Computed values

LaRhGa [P-62m, no. 189] was studied in PET-MAD-S 1.6 (machine-learned potential), where its bulk modulus equals 63 GPa.
Within PBEsol, the (11-20) facet of Ba2SrCa [R3m, no. 160] (4.2 Å thick film) is found to have a calculated E_gap of 0.0 eV.
Within r2SCAN, a Li substitutional on Pt (LiPt) in L10 NiPt [P4/mmm, no. 123] (1/16 substitution) is found to have an a-axis lattice constant of 2.699 angstrom, a lattice parameter c of 3.581 angstrom, a mean distance between the dopant and its 12 nearest neighbours of 2.617 angstrom and a relative change in volume per atom of -0.551 %.
Cu8Al [I4/mmm] was studied in r2SCAN, where its DOS near E_F (about ±0.2 eV) equals 0.313 states/eV per atom.
A Co substitutional on Cu (CoCu) in Cu2ZnSiS3Se [Cm, no. 8] (1/8 substitution) was studied in r²SCAN+rVV10, where its net spin magnetisation per cell equals 2 μB and its maximum local spin moment equals 1.750 μB.
MoPd5Ag2 [I4/mmm, no. 139] was studied in PBEsol (remark: doubtful: it relaxed to a cell whose proportions differ from the given one's by over 8%), where its cell volume per atom equals 15 Å³ per atom.
The (010) facet of Y6Au5Sn [Cmmm, no. 65] (22.8 Å thick film) was studied in HSE06 (remark: doubtful: it includes the strain energy of another functional's geometry), where its surface energy per unit area equals 1.0 J/m^2.
A neutral O vacancy in SrLa2AlO [P4/mmm] (30-atom cell, from the pure elements) was studied in r2SCAN, where its formation energy E_f equals 7.4 eV.
Within PBEsol, pyrite-type CdSe2 [Pa-3, no. 205] (remark: doubtful) is found to have an ε(0) of 19.
Within PBEsol, a (001) slab of BaCuSe2 (around 9 Å in thickness, indices relative to the ordered structure's axes, outermost Se exchanged for Te) is found to have a calculated E_gap of 0.0 eV.
A Pb substitutional on As (PbAs) (4-fold site) in CdAs4 [P21/c, no. 14] (1/24 substitution) was studied in rMS-RPBEl, where its DOS near E_F (about ±0.4 eV) equals 0.130 states/eV per atom.
Within r2SCAN, the (100) facet of MoB-type tungsten monoboride (4.7 Å thick film) is found to have a surface energy per unit area of 3.8 J/m^2.
AlB2-type uranium diboride was studied in HSE06, where its DOS near E_F (about ±0.4 eV) equals 0.561 states/eV per atom.
Within HSE06, a neutral Si-site vacancy (VSi) (site 1 of 3) in MoSiC2 [P1, no. 1] (pure-element reservoirs, 24-atom supercell) (remark: doubtful: it includes the strain energy of another functional's geometry) is found to have a formation energy E_f of 5.5 eV.
Within PET-OMat-S (machine-learned potential), a neutral Ru self-interstitial (Ru_i) in LaRuIn5 [P4/mmm, no. 123] (pure-element reservoirs, 28-atom supercell) is found to have a formation energy E_f of 1.1 eV.
Within PET-OMat-S (machine-learned potential), Mn substituting for Pd in PdCu6Zn [P-6m2] (1 in 6) is found to have a substitutional energy of 0.7 eV.
Cd substituting for Ag (site 2 of 5) in Pd4Ag5Sn3 [P3m1] (1 in 20) was studied in r2SCAN, where its DOS near E_F (about ±0.4 eV) equals 0.359 states/eV per atom.
Within PBEsol+DMFT, the (110) facet of FeCo2Pt5Ni2 [P4/mmm, no. 123] (3.8 Å thick film) is found to have a maximum dynamically screened moment of a d shell in the paramagnetic state of 2.873 μB and a maximum short-time (τ = 0) d-shell moment of 3.011 μB.
Neutral antisite Cr on the vanadium sublattice (Cr_V) (next to 4 Cr, 1 Mn and 9 V) in V4CrMn [P4/mmm, no. 123] (supercell size: 24 atoms) was studied in HSE06, where its DOS near E_F (about ±0.4 eV) equals 0.588 states/eV per atom.
A Ge substitutional on Rh (Ge_Rh) in L10 VRh (1/16 substitution) was studied in SevenNet-0 (machine-learned potential), where its substitutional energy equals -0.1 eV.
Sc4CS3 [I4/mmm, no. 139] was studied in r²SCAN+rVV10, where its calculated E_gap equals 0.0 eV.
Within r²SCAN+D3(BJ), a Bi substitutional on Te (BiTe) in SnTeS4 [Pmn21, no. 31] (1/4 substitution) (remark: doubtful: the moment doesn't fit the electron count, so bands are partly filled on this k-mesh) is found to have a calculated largest gap near E_F of 0.632 eV and a calculated energy separation between the highest filled and lowest empty states of 0.000 eV.
Within HSE06, the (11-20) facet of In3Cu2Co2Sb3 [P3m1, no. 156] (4.1 Å thick film) is found to have a work function φ of 4.4 eV.
Within r2SCAN, Rb2AgBr3Cl [Amm2, no. 38] is found to have a DOS near E_F (about ±0.4 eV) of 0.343 states/eV per atom.
Within PET-OMAD-S (machine-learned potential), neutral antisite Te on the Hf sublattice (TeHf) in HfZrCTe [P63mc, no. 186] (pure-element reservoirs, 32-atom supercell) is found to have a formation energy E_f of 5.5 eV.
Within HSE06, the (110) facet of NbAlC [P4/nmm, no. 129] (6.6 Å thick film) is found to have a work function φ of 3.9 eV.
Within optPBE-vdW, Cs2NaFeH6 [P-3m1, no. 164] is found to have a DOS near E_F (about ±0.2 eV) of 0.598 states/eV per atom, a spin polarization around the Fermi energy of -100 % and a maximum local spin moment of 1.085 μB.
ScPdNi4 [F-43m] was studied in revTPSS, where its DOS near E_F (about ±0.4 eV) equals 1.259 states/eV per atom.
V8Ru [I4/mmm, no. 139] was studied in HSE06 (remark: doubtful: it includes the strain energy of another functional's geometry), where its formation energy from the elements equals -0.2 eV atom⁻¹.
AgCd2AlS4 [I-42m] was studied in PBEsol, where its average electron effective mass equals 0.16 m0.
Within HSE06, a neutral Hg-site vacancy (VHg) in a sheet of mercury diiodide (supercell size: 24 atoms) (remark: doubtful) is found to have an ionization energy of 6.8 eV.
Within HSE06, Rb2KCu3AsP [R3m, no. 160] is found to have a formation energy from the elements of -0.4 eV atom⁻¹.